Computed values

| Formula | System | Theory | Remark | Result |
|---|---|---|---|---|
| CCCH2CH(O)CC* on W(110) | - | optB88-vdW//rev-vdW-DF2 | the same calculation in rev-vdW-DF2 missed its lab check | reaction energy to form it from the gases CH4, H2O and H2 3.92 eV |
| Ni(Me-amd) adsorbed on Ni(111) | Me-amd: N,N'-dimethylacetamidinate | RPBE//rev-vdW-DF2 | the same calculation in rev-vdW-DF2 missed its lab check | formation energy referenced to solid Ni and gas-phase CH4, NH3 and H2 6.29 eV |
| atomic H adsorbed on Al/Ni-terminated NiAl(110) precovered with 2.4 (Cp) per nm² | 1.64 nm² surface supercell | RPBE//rev-vdW-DF2 | the same calculation in rev-vdW-DF2 missed its lab check on clean surfaces; the search may have missed a lower arrangement of the layer | H2(g)-referenced formation energy -0.15 eV |
| Co/Si-terminated CoSi(100) with adsorbed PH | - | RPBE//rev-vdW-DF2 | the same calculation in rev-vdW-DF2 missed its lab check; some starts fell apart, so it may be short-lived | E_f (vs. PH3(g), H2(g)) -0.63 eV |
| Cl interstitial defect in amorphous InGaZnO4, cooling rate = 270 K/ps | site optimized at q = -1 to chloride, Cl bound to Zn neighbors at 2.27 Å, 2.31 Å and 2.80 Å, εF at the CBM, Cl chemical potential from ½Cl2 | r²SCAN | a learned potential made the glass; not checked against measurements; one site in one model | E_f (q = -1) -0.96 eV |
| Ni(tmeda)Cl adsorbed on Si-terminated NiSi2(111) | tmeda: tetramethylethylenediamine | rev-vdW-DF2 | this method missed its lab check | formation energy relative to Ni(s), CH4(g), NH3(g), HCl(g) and H2(g) 3.04 eV |
| SiH3 adsorbed on Ni-terminated δ-Ni2Si(100) (axes b < a < c) precovered with 1.9 (EtCp) per nm² | 1.57 nm² surface supercell | optB88-vdW//rev-vdW-DF2 | the same calculation in rev-vdW-DF2 missed its lab check on clean surfaces | E_f (vs. SiH4(g), H2(g)) -0.97 eV |
| F_O in amorphous In-Ga oxide (In:Ga = 1:5) | O position with first-shell Ga at 1.84, 1.90, 1.98 Å in the undefected host, EF at the CB minimum, (1/2)F2 and (1/2)O2 as energy references | r²SCAN | a learned potential made the glass; not checked against measurements; one site in one model; in a larger cell the conduction band may take its electrons | E_f (q = -1) 1.15 eV |
| Ir(cyclo[CCH2CH2CHCHCH2CH2CH])(MeCp) adsorbed on Ir(111) | - | r2SCAN+rVV10//rev-vdW-DF2 | the same calculation in rev-vdW-DF2 missed its lab check | reaction energy of formation from solid iridium, gaseous CH4 and gaseous H2 12.56 eV |
| cyclo[C(CH3)(SiCl)CHCHCHCH] adsorbed on Sc/Si-terminated ScSi(010) (axes c < a < b) | - | r2SCAN+rVV10//rev-vdW-DF2 | the same calculation in rev-vdW-DF2 missed its lab check; some starts fell apart, so it may be short-lived | reaction energy of formation from gaseous CH4, SiH4, HCl and H2 6.15 eV |
| Al_ad on Rh(111) | - | optB88-vdW//rev-vdW-DF2 | the same calculation in rev-vdW-DF2 missed its lab check | E_f vs. bulk Al -1.18 eV |
| BHCl adsorbed on Ru(0001) | - | rev-vdW-DF2 | this method missed its lab check | reaction energy to form it from the gases BH3, HCl and H2 -2.96 eV |
| interstitial O2 in an amorphous In–Ga–Zn oxide with atomic ratio In:Ga:Zn = 2:3:1 | cavity-adjacent position occupied in the 0 charge state by spin-triplet O2, both O atoms uncoordinated by metal, εF at the CBM, chemical potential taken from O2 gas | HISS | a learned potential made the glass; not checked against measurements, and a related check on crystals missed; without dispersion; one site in one model | E_f (q = 0) 1.30 eV; E_f (q = -1) 0.23 eV; E_f (q = -2) -0.90 eV |
| Ir(CH3)F5 adsorbed on Al/Ir-terminated IrAl(110) | - | optB88-vdW//rev-vdW-DF2 | the same calculation in rev-vdW-DF2 missed its lab check | formation energy referenced to solid Ir and gas-phase CH4, HF and H2 1.33 eV |
| surface-bound SiN on silicon-terminated NbSi2(10-12) | - | r2SCAN+rVV10//rev-vdW-DF2 | the same calculation in rev-vdW-DF2 missed its lab check | reaction energy to form it from the gases NH3, SiH4 and H2 -0.94 eV |
| H interstitial near the amorphous Al2O3/amorphous InGa3Zn2O8 interface | within amorphous InGa3Zn2O8, 4.0 Å off interface 1, attached to 1 O in charge state q = +1, to 1 Ga and 1 Zn in charge state q = -1, electron chemical potential at the VBM of a-InGa3Zn2O8, H2 molecules as reference | HSE06 | one site in one model; includes a wider rearrangement of the stack; not checked against measurements | E_f (q = 0) 2.88 eV; E_f (q = -1) 3.68 eV |
| N_O defect in a-In-Ga-Zn-O with a cation ratio of In:Ga:Zn = 2:1:1 | O site whose first shell was In at 2.10, 2.17, 2.19 and 2.38 Å, electron chemical potential at the CBM, atomic chemical potentials set by ½N2 and ½O2 | DD-PBE0 | a learned potential made the glass; not checked against measurements, and a related check on crystals missed; one site in one model | E_f (q = -1) 3.24 eV |
| Ni/Si-terminated NiSi(111) with adsorbed CH3CCHCCH | - | optB88-vdW//rev-vdW-DF2 | the same calculation in rev-vdW-DF2 missed its lab check | E_f (vs. CH4(g), H2(g)) 4.41 eV |
| CHC adsorbate on an ε-TaN(10-11) slab with N termination | - | r2SCAN+rVV10//rev-vdW-DF2 | the same calculation in rev-vdW-DF2 missed its lab check | E_f (vs. CH4(g), H2(g)) 2.04 eV |
| Al(N(CH3)2)/RhAl(110) (Al/Rh-terminated) | - | rev-vdW-DF2 | this method missed its lab check | formation energy referenced to solid Al and gas-phase CH4, NH3 and H2 -0.05 eV |
| Ti(HN(CH3)2)(N(CH3)2)(NH) adsorbed on N/Ti-terminated TiN(100) | - | RPBE//rev-vdW-DF2 | the same calculation in rev-vdW-DF2 missed its lab check | formation energy referenced to solid Ti and gas-phase CH4, NH3 and H2 3.90 eV |
| surface-bound CH3C(CH)NCCH3 on silicon-terminated CoSi2(111) | - | RPBE//rev-vdW-DF2 | the same calculation in rev-vdW-DF2 missed its lab check | reaction energy to form it from the gases CH4, NH3 and H2 6.83 eV |
| Cl_O in amorphous In-Ga oxide (In:Ga = 1:1) | O site originally coordinated by two Ga (1.84, 1.84 Å) and one In (2.18 Å), Fermi level at the CBM, referenced to ½Cl2 and ½O2 | HSE06 (relaxed in HSE06) | a learned potential made the glass; not checked against measurements; one site in one model | E_f (q = +1) 2.25 eV |
| CH3C(CH2)(CH3)N* on Mo(111) | - | RPBE//rev-vdW-DF2 | the same calculation in rev-vdW-DF2 missed its lab check | reaction energy to form it from the gases CH4, NH3 and H2 3.91 eV |